DFT results

| Crystal | Space group | System | Theory | Remark | Energy of formation [eV] |
|---|---|---|---|---|---|
| Cu1 S3 Sr1 Y1 | #63 | neutral Y monovacancy (V_Y), 36-atom supercell, elemental reference states | HSE06 | doubtful: it includes the strain energy of another functional's geometry | 9.82 |